DFT results

Task: estimate the diffusion Monte Carlo on cohesion (with LDA's fixed nodes, against r2SCAN+rVV10) result for Mg2SeS (#115).
Answer: cohesive energy correction ΔE_coh from diffusion quantum Monte Carlo -0.13 eV atom⁻¹